- 3C-SiC in F-43m, cubic, cadmium on the silicon site, charge -2, no free-carrier scattering, 1e20 defects/cm³: PBEsol (partly with r2SCAN force constants) + T-matrix and Boltzmann transport (remark: the same calculation in r2SCAN missed its lab check on dopants that give free carriers; the defect's scattering is probably a little low; may not be converged in the phonon mesh; from a small supercell, whose images affect the defect strongly) phonon thermal conductivity at room temperature with defect-induced force-constant changes but no mass difference 299 W m-1 K-1